Simulation summary

- titanium monoarsenide (TiAs) [P63/mmc], tantalum substituting for titanium, 1 out of 16: DFT (PBE) substitutional energy 1.20 eV
- WGeSi [Amm2]: DFT (PBE) electronic density of states near the Fermi level (within about 0.4 eV) 0.203 states/eV per atom
- CaF2-type nickel disilicide (111), t_film = 12.5 Å: DFT (PBEsol) mean nearest-neighbour distance 2.315 Å, height difference between the highest and lowest nuclei in the film 10.68 Å, shortest interatomic contact 2.297 Å
- Mg9ZnCd2O12 [C2/m]: vdW-DF conduction-band effective mass 0.35 m0